r2SCAN run on AlSc (space group Pm-3m, #221), isolated [110] nanowire with a diameter of 0.64 nm, made, 8 atoms per unit cell, composition Al4Sc4, T = 300 K, transport along the wire axis (remark: not checked against measurements; magnetic here, unlike the bulk, perhaps spuriously; another spin state competes) finished: ballistic conductance (Fermi level shifted by -0.2 eV) = 2.89 G₀, ballistic conductance (Fermi level shifted by -0.1 eV) = 2.76 G₀, ballistic conductance (Fermi level shifted by +0.1 eV) = 2.46 G₀, ballistic conductance (Fermi level shifted by +0.2 eV) = 2.33 G₀
r2SCAN run on Al3Pt2 (space group P-3m1, #164), isolated [2-1-10] nanowire with a diameter of 0.76 nm, made, 12 atoms per unit cell, composition Al7Pt5, T = 300 K, transport along the wire axis (remark: not checked against measurements; very sensitive to the Fermi level) finished: ballistic conductance (Fermi level shifted by -0.2 eV) = 3.55 G₀, ballistic conductance (Fermi level shifted by -0.1 eV) = 2.48 G₀, ballistic conductance (Fermi level shifted by +0.1 eV) = 4.30 G₀, ballistic conductance (Fermi level shifted by +0.2 eV) = 3.73 G₀
PBEsol on rescaled r²SCAN geometries run on Al3Ir (space group P63/mmc), free-standing 0.63 nm diameter [0001] nanowire, 16 atoms per repeat, as Al12Ir4, 300 K, current along the wire (remark: not checked against measurements; partly reconstructed from the ideal cut; gapped, so only thermal carriers conduct and the value is very unsure) finished: ballistic conductance = 1.02 G₀, ballistic conductance per cross-sectional area = 0.251 ×10¹⁵ S/m², ratio to the bulk's ballistic conductance per area = 0.640, ratio to the bulk's conductivity (at the same constant relaxation time) = 0.383
r2SCAN run on HfN (space group Fm-3m, #225), isolated [111] nanowire with a diameter of 0.43 nm, made, 10 atoms per unit cell, composition Hf5N5, T = 300 K, transport along the wire axis (remark: not checked against measurements; magnetic here, unlike the bulk, perhaps spuriously; not relaxed again in its lowest spin state; another spin state competes; a lower magnetic state may have been missed) finished: ballistic conductance (Fermi level shifted by -0.2 eV) = 0.0322 G₀, ballistic conductance (Fermi level shifted by -0.1 eV) = 0.0007 G₀, ballistic conductance (Fermi level shifted by +0.1 eV) = 0.0003 G₀, ballistic conductance (Fermi level shifted by +0.2 eV) = 0.0132 G₀
PBEsol + non-self-consistent spin-orbit coupling on rescaled r²SCAN geometries run on HfSi2 (space group Cmcm, #63), isolated [100] nanowire with a diameter of 0.82 nm, made, 12 atoms per unit cell, composition Hf4Si8, T = 300 K, transport along the wire axis (remark: not checked against measurements; partly reconstructed from the ideal cut) finished: ballistic conductance = 3.10 G₀, ballistic conductance per cross-sectional area = 0.458 ×10¹⁵ S/m², ratio to the bulk's ballistic conductance per area = 1.24, ratio to the bulk's conductivity (at the same constant relaxation time) = 0.530
RPBE on rescaled r²SCAN geometries run on Al3Ru2 (space group I4/mmm, #139), isolated [110] nanowire with a diameter of 1.21 nm, made, 37 atoms per unit cell, composition Al22Ru15, T = 300 K, transport along the wire axis (remark: not checked against measurements; functionals differ widely on its moments) finished: ballistic conductance (Fermi level shifted by -0.2 eV) = 5.34 G₀, ballistic conductance (Fermi level shifted by -0.1 eV) = 5.46 G₀, ballistic conductance (Fermi level shifted by +0.1 eV) = 6.21 G₀, ballistic conductance (Fermi level shifted by +0.2 eV) = 6.24 G₀
PBEsol on rescaled r²SCAN geometries run on Al2Au (space group Fm-3m, #225), isolated [110] nanowire with a diameter of 0.57 nm, made, 6 atoms per unit cell, composition Al4Au2, T = 300 K, transport along the wire axis (remark: not checked against measurements; partly reconstructed from the ideal cut; very sensitive to the Fermi level; run without spin, though it may be magnetic) finished: ballistic conductance (Fermi level shifted by -0.2 eV) = 2.39 G₀, ballistic conductance (Fermi level shifted by -0.1 eV) = 1.09 G₀, ballistic conductance (Fermi level shifted by +0.1 eV) = 2.90 G₀, ballistic conductance (Fermi level shifted by +0.2 eV) = 3.02 G₀
r2SCAN run on ZrSi2 (space group Cmcm, #63), isolated [001] nanowire with a diameter of 1.32 nm, made, 30 atoms per unit cell, composition Zr10Si20, T = 300 K, transport along the wire axis (remark: not checked against measurements) finished: ballistic conductance (Fermi level shifted by -0.2 eV) = 4.69 G₀, ballistic conductance (Fermi level shifted by -0.1 eV) = 3.95 G₀, ballistic conductance (Fermi level shifted by +0.1 eV) = 5.63 G₀, ballistic conductance (Fermi level shifted by +0.2 eV) = 7.44 G₀
PBEsol on rescaled r²SCAN geometries run on MoP (space group P-6m2, #187), isolated [10-10] nanowire with a diameter of 1.66 nm, made, 84 atoms per unit cell, composition Mo42P42, T = 300 K, transport along the wire axis (remark: not checked against measurements; functionals differ widely on its moments) finished: ballistic conductance (Fermi level shifted by -0.2 eV) = 6.98 G₀, ballistic conductance (Fermi level shifted by -0.1 eV) = 6.36 G₀, ballistic conductance (Fermi level shifted by +0.1 eV) = 5.47 G₀, ballistic conductance (Fermi level shifted by +0.2 eV) = 4.79 G₀
RPBE on rescaled r²SCAN geometries run on TaN (space group P-6m2, #187), isolated [2-1-10] nanowire with a diameter of 1.56 nm, made, 52 atoms per unit cell, composition Ta26N26, T = 300 K, transport along the wire axis (remark: not checked against measurements) finished: ballistic conductance (Fermi level shifted by -0.2 eV) = 11.2 G₀, ballistic conductance (Fermi level shifted by -0.1 eV) = 11.7 G₀, ballistic conductance (Fermi level shifted by +0.1 eV) = 10.3 G₀, ballistic conductance (Fermi level shifted by +0.2 eV) = 9.65 G₀
r2SCAN run on Al3Hf (space group I4/mmm), free-standing 0.79 nm diameter [110] nanowire, D022 structure, 16 atoms per repeat, as Al12Hf4, 300 K, current along the wire (remark: not checked against measurements; magnetic here, unlike the bulk, perhaps spuriously; another spin state competes; very sensitive to the Fermi level) finished: ballistic conductance = 1.66 G₀, ballistic conductance per cross-sectional area = 0.263 ×10¹⁵ S/m², ratio to the bulk's ballistic conductance per area = 0.565, ratio to the bulk's conductivity (at the same constant relaxation time) = 0.288, share of the ballistic conductance in the majority spin channel = 34 %
PBEsol on rescaled r²SCAN geometries run on PdSi (space group Pnma, #62), isolated [100] nanowire with a diameter of 0.73 nm, made, 16 atoms per unit cell, composition Pd8Si8, T = 300 K, transport along the wire axis (remark: not checked against measurements; partly reconstructed from the ideal cut) finished: ballistic conductance = 3.64 G₀, ballistic conductance per cross-sectional area = 0.674 ×10¹⁵ S/m², ratio to the bulk's ballistic conductance per area = 1.11, ratio to the bulk's conductivity (at the same constant relaxation time) = 0.526